First-principles data

With PET-OMat-S (machine-learned potential), we obtain for the (010) facet of ZrTiO4 (P2_1/m, no. 11) (5.4 Å thin film) a γ_surf of 0.9 J/m^2. With optB88-vdW, we obtain for phosphorus replacing sulfur (site 4 of 4) in HfTiS4 (Pc, no. 7) (site fraction 1/16) (remark: doubtful: the moment doesn't fit the electron count, so bands are partly filled on this k-mesh) a cell spin magnetic moment of 0.711 μB and a largest on-site spin moment of 0.248 μB.